Computed values

When an O atom (bonded to 1 In, 1 Ga and 1 Zn; 3.06 Å from the defect) at an O vacancy (charge +2; the missing O was bonded to 1 In and 2 Zn; nearest metals Zn at 2.6 Å, Zn at 2.7 Å, In at 3.1 Å, Zn at 3.5 Å and Ga at 3.6 Å) in amorphous InGaZnO4 (cooled at 270 K/ps) is calculated with r²SCAN (remark: not checked against measurements; a learned potential made the glass; includes a lasting rearrangement of the glass; without the cell's charged background, about 0.2 eV higher per unit of positive charge; with the core hole its sign may differ), the O 1s binding energy shift in the initial-state approximation, relative to the O mean in the pristine film is 0.45 eV and the O 1s binding energy shift in the initial-state approximation, relative to the same atom without the defect is 0.61 eV.